Relaxed structures from a DFT study of one V atom on free-standing monolayer 1H-WS2 with two neighbouring empty S columns

They can include metastable forms and reference structures, such as a clean host or a free molecule. Learned potentials proposed many of the starting structures, and made any amorphous part.

A slab (S50VW27, net moment 5 μB), relaxed in r2SCAN+rVV10:
78
Lattice="14.2655 8.2362 0 -14.2655 8.2362 0 0 0 17" pbc="T T F"
S -2.345 4.042 6.823
S -5.538 4.134 6.82
S 3.923 4.053 6.847
S -0.798 6.833 6.842
S 2.359 6.812 6.831
S 5.548 6.834 6.828
S -10.434 6.874 6.845
S -7.162 6.885 6.836
S -3.955 6.871 6.836
S 8.754 6.877 6.822
S 12.039 6.992 6.808
S -8.773 9.6 6.849
S -2.349 9.647 6.849
S 0.782 9.61 6.828
S 3.967 9.587 6.812
S 7.152 9.604 6.812
S 10.379 9.634 6.803
S -7.121 12.349 6.843
S 2.402 12.387 6.782
S 5.556 12.358 6.817
S -0.719 12.47 6.843
S 0.748 3.977 6.853
S -12.093 9.462 6.865
S -5.534 9.633 6.851
S -3.884 12.418 6.863
W 13.417 8.168 8.313
W 0.636 2.148 8.418
W -2.284 2.2 8.372
W -7.134 5.04 8.383
W -3.948 5.019 8.385
W -0.796 4.969 8.397
W 2.347 4.972 8.401
W 5.534 5.003 8.394
W 8.75 5.058 8.396
W -12.079 7.604 8.424
W -8.777 7.773 8.4
W -5.551 7.786 8.398
W -2.369 7.788 8.4
W 0.791 7.76 8.39
W 3.955 7.753 8.381
W 7.15 7.775 8.379
W 10.357 7.821 8.368
W -10.388 10.458 8.408
W -7.148 10.52 8.402
W 2.384 10.521 8.368
W 5.557 10.515 8.372
W 8.74 10.535 8.372
W -3.931 10.566 8.409
W -0.756 10.573 8.4
W 3.957 13.27 8.381
W -2.282 13.386 8.413
W 0.917 13.378 8.354
S -2.354 4.029 9.946
S -5.541 4.123 9.939
S -0.792 6.833 9.949
S 2.368 6.826 9.948
S 5.55 6.848 9.939
S 8.757 6.895 9.941
S 0.808 9.609 9.941
S 3.966 9.598 9.933
S 7.152 9.61 9.935
S 10.373 9.64 9.935
S 5.554 12.346 9.94
S 2.381 12.371 9.931
S 0.742 4.001 9.964
S 3.931 4.064 9.952
S -10.412 6.848 9.961
S -7.16 6.87 9.95
S -3.956 6.857 9.952
S 12.036 7.09 9.977
S -12.068 9.48 9.975
S -8.766 9.596 9.956
S -5.539 9.626 9.957
S -2.345 9.641 9.96
S -7.122 12.358 9.952
S -3.898 12.425 9.954
S -0.695 12.494 9.979
V 0.094 14.931 10.218

A slab (S50VW27, net moment 3 μB), relaxed in r2SCAN+rVV10:
78
Lattice="14.2655 8.2362 0 -14.2655 8.2362 0 0 0 17" pbc="T T F"
S 0.741 4.125 6.848
S -2.295 15.088 6.801
S 3.956 4.027 6.947
S -2.327 4.087 6.925
S -3.981 6.847 6.947
S 2.41 6.844 6.917
S -0.793 6.863 6.925
S -2.376 9.598 6.923
S 0.824 9.585 6.915
S 4.006 9.59 6.94
S -3.939 12.331 6.922
S -0.707 12.359 6.882
S 2.367 12.368 6.915
S -5.53 4.087 6.966
S -10.449 6.849 6.972
S -7.19 6.85 6.97
S 5.599 6.829 6.959
S 8.809 6.87 6.976
S -12.081 9.441 6.965
S -8.804 9.586 6.982
S -5.58 9.589 6.96
S 7.207 9.586 6.97
S 10.48 9.61 6.98
S -7.121 12.325 6.965
S 5.55 12.336 6.963
V -0.551 15.59 8.199
W 0.68 2.321 8.435
W -2.29 13.255 8.432
W 3.835 2.216 8.516
W -7.137 5.013 8.524
W -3.942 5.014 8.504
W -0.781 5.025 8.48
W 2.376 4.998 8.461
W 5.549 4.99 8.516
W -12.122 7.607 8.523
W -8.807 7.758 8.53
W -5.574 7.759 8.517
W -2.378 7.774 8.493
W 0.813 7.76 8.477
W 3.993 7.753 8.498
W 7.197 7.755 8.526
W 10.466 7.777 8.503
W -7.168 10.497 8.528
W -3.953 10.511 8.496
W -0.76 10.507 8.469
W 2.396 10.504 8.487
W 5.583 10.498 8.517
W 8.803 10.496 8.532
W -5.497 13.251 8.508
W 0.824 13.325 8.455
W 3.925 13.254 8.512
W -2.21 2.302 8.562
W -0.614 0.744 9.886
S 0.795 4.071 10.023
S 3.916 4.059 10.048
S 2.391 6.826 10.039
S -0.778 6.861 10.044
S -2.352 9.61 10.048
S 0.812 9.586 10.039
S -3.883 12.359 10.039
S -0.71 12.376 10.016
S -2.039 15.127 9.981
S -5.521 4.098 10.074
S -2.332 4.101 10.082
S -10.462 6.84 10.076
S 5.578 6.832 10.068
S -7.181 6.851 10.081
S -3.961 6.852 10.064
S 8.837 6.853 10.059
S -8.816 9.586 10.076
S -5.554 9.597 10.07
S 3.979 9.586 10.062
S 7.195 9.586 10.083
S 10.468 9.576 10.101
S -7.114 12.338 10.074
S 5.538 12.334 10.074
S 2.332 12.369 10.053
S 1.913 1.114 10.199
